formula	symmetry	theory	result
rhombohedral bismuth tungsten oxide (Bi6WO12)	R-3, No. 148	r²SCAN shifted to the HSE06 gap	real part of the refractive index at 589 nm with the electric field perpendicular to c 2.54; refractive index along the c axis at 589 nm 2.50
C16H22Ce2O14P4	P-1	r²SCAN+rVV10 shifted to the HSE06 gap	index of refraction at 48° to the b-axis for a wavelength of 589 nm 1.57; 589 nm refractive index along an indicatrix axis inclined at 26° to a 1.69; refractive index at 39° from [001] at a wavelength of 589 nm 1.73